Simulation summary

compound, symmetry, functional, theoretical absorption onset relative to the band gap [eV], "E_onset (direct absorption, α = 10/μm) [eV]", direct absorption coefficient at 589 nm [per μm], theoretical maximum power conversion efficiency of a 0.5 μm thick solar cell from direct absorption [%]
BaMnSiSe4, No. 11, r²SCAN+rVV10 shifted to the HSE06 gap, 0.56, 3.42, 0.00, 6.5
TlAgUS3, Cmcm, r²SCAN+rVV10 shifted to the HSE06 gap, 0.06, 2.37, 2.4, 21.3
KPSe2S, Immm, r²SCAN+rVV10 shifted to the HSE06 gap, 0.31, 2.98, 0.74, 18.9
ordered Cs1.5Rb0.5ZnSn, No. 6, r²SCAN shifted to the HSE06 gap, 0.07, 1.57, 42, 28.1